r²SCAN+rVV10 gives potassium indium sulfide (KInS2) (space group No. 15) an average Bader charge of K of 0.84 e, an average Bader charge of In of 1.32 e and an average Bader charge of S of -1.08 e. r²SCAN gives the Rh-Zn-Al compound Rh2ZnAl (space group No. 123) an average Bader charge of Rh of -1.28 e, an average Bader charge of Zn of 0.45 e and an average Bader charge of Al of 2.10 e. r²SCAN predicts that Nb3V8Pt (space group R3m) has an average Bader charge of Nb of 0.53 e, an average Bader charge of V of 0.03 e and an average Bader charge of Pt of -1.86 e. r²SCAN gives the Ca-La-In compound CaLa3In12 (space group No. 123) an average Bader charge of Ca of 1.29 e, an average Bader charge of La of 1.23 e and an average Bader charge of In of -0.41 e. r²SCAN+U gives Mn2Sb2O7 (space group P3121) an average Bader charge of Mn of 1.57 e, an average Bader charge of Sb of 3.12 e and an average Bader charge of O of -1.34 e. r²SCAN gives the Fe-Co-Pt compound FeCo2Pt (space group No. 119) an average Bader charge of Fe of 0.60 e, an average Bader charge of Co of 0.23 e and an average Bader charge of Pt of -1.05 e. r²SCAN predicts that the Pt-Cu-In compound PtCuIn4 (space group No. 123) has an average Bader charge of Pt of -1.31 e, an average Bader charge of Cu of -0.52 e and an average Bader charge of In of 0.46 e. r²SCAN gives zirconium cobalt germanide (Zr2CoGe) (space group No. 31) an average Bader charge of Zr of 1.43 e, an average Bader charge of Co of -1.36 e and an average Bader charge of Ge of -1.51 e.